First-principles data

DFT (r2SCAN) predicts that a (110)-oriented surface of thallium lead telluride (Tl$_4$PbTe$_3$) (I4/mcm, #140) has a surface formation energy of 0.18 J/m2.